Within DD-r²SCAN, a Ca–F defect pair (CaGa–FO) in monoclinic Ga₂O₃ (lowest-energy configuration for each charge state) (remark: not checked against measurements) is found to have a defect relaxation volume for q = 0 of 12.5 Å³, a rate of change of formation energy with (001) in-plane biaxial tensile strain at charge 0 of -243 meV/% and a formation energy change per unit tensile strain under [100] uniaxial stress, defect charge 0 of -54 meV/%. Within DFT (r2SCAN), vanadium substituting for Zn in wurtzite ZnO (lowest-energy configuration for each charge state) (remark: not checked against measurements) is found to have a ΔV_rel (q = +1, EF = EV) of 3.1 Å³, an Ω_rel for q = +1 with EF at the conduction-band minimum of 4.8 Å³, a gradient of formation energy against tensile biaxial strain, (001) plane, charge +1, p-type limit (EF at VBM) of -53 meV/% and a strain coefficient of the formation energy for uniaxial stress along [100], tension positive, charge state q = +1, EF = VBM of -14 meV/%. Within DD-r²SCAN, an O–Sn defect pair (OC–SnC) in C (Fd-3m, no. 227) (lowest-energy configuration for each charge state) is found to have a ΔV_rel (q = -1, EF = EV) of 19.4 Å³, an Ω_rel for q = -1 with EF at the conduction-band minimum of 18.5 Å³, a (dE_f/dε_∥)_min over orientations, (001) biaxial strain, tension positive, q = -1, EF = E_VBM of -1095 meV/%, a largest (most positive) strain derivative of the formation energy among defect orientations, (001) biaxial tension, charge state -1, Fermi level at the valence band maximum of -872 meV/%, a strain derivative of the defect formation energy for uniaxial stress along [110] (tensile strain positive), charge state -1, EF at the VBM, minimum over defect orientations of -722 meV/% and a formation energy change per unit tensile strain under [110] uniaxial stress, highest value over orientations, q = -1, EF at the valence band maximum of -192 meV/%. Within DFT (r2SCAN), a Ca–P defect pair (CaGa–PN) in alpha-GaN (lowest-energy configuration for each charge state) (remark: not checked against measurements) is found to have a defect relaxation volume for q = 0 of 24.4 Å³, a rate of change of formation energy with (001) in-plane biaxial tensile strain at charge 0 of -635 meV/% and a formation energy change per unit tensile strain under [100] uniaxial stress, defect charge 0 of -215 meV/%.